Computed values

formula	space group	case	functional	result
CuNi₂Si₆Tb	Cmcm, #63	U: 5, valence: 3	r2SCAN+U, with Tb³⁺ and U = 5 eV	r2SCAN+U energy of the highest occupied 4f state -4.1 eV; lowest-lying empty 4f level position calculated with r2SCAN + Hubbard U 2.1 eV
Mg3Ag12Cd3Al2	R3	-	r2SCAN	volume 18.0 Å3/atom